{"formula": "gaseous SbHMe2", "xc": "PBE0-D3(BJ)", "Sb-H distance (centre to ligand) [Å]": 1.716, "Sb-C distance (centre to ligand) [Å]": 2.159, "intrinsic atomic orbital charge on the central Sb [e]": 0.58, "Bader charge on the central Sb [e]": 1.04}
{"formula": "gaseous SbH2(NCO)⁺", "case": "doublet, cation of: dihydrido(isocyanato)antimony", "xc": "ωB97X-D3(BJ)", "Sb-H distance (center to ligand) [Å]": 1.685, "Sb-N distance [Å]": 1.933, "H-Sb-H angle [degrees]": 110, "smallest H-Sb-N angle [degrees]": 102, "largest H-Sb-N angle [degrees]": 106}